First-principles data

Compound & Symmetry & Theory & E_f [eV atom⁻¹] \\
\hline
NaSbS2 & R-3m, no. 166 & r2SCAN+rVV10 & -0.77 \\
WAl6 & Cmcm & PBEsol & -0.03 \\
Ti8Ru13Ge7 & P-1, no. 2 & r2SCAN & -0.72 \\
La9C56 & C2/m, no. 12 & r2SCAN+rVV10 & -0.14 \\
Hf4VTe4 & I4/m, no. 87 & PBEsol & -0.64 \\
LiCaZnSiC6 & P-3m1, no. 164 & r2SCAN & -0.17 \\
Hf10C9 & P-1, no. 2 & r2SCAN & -1.06 \\
HgIn2GaSnP5 & C2221 & r2SCAN+rVV10 & -0.23 \\